Calculated properties

We ran GGA-PBE on Hf2NbTi2C5 (space group R3m) (+1.5% biaxial strain in the (0001) plane, other dimensions held) and found that its calculated bandgap energy is 0.00 eV. We ran r2SCAN+D3(BJ) on the niobium molybdenum tungsten selenide NbMo2WSe8 (space group Pmm2) ((010) biaxial strain, ε = +0.75%) and found that its calculated bandgap energy is 0.00 eV.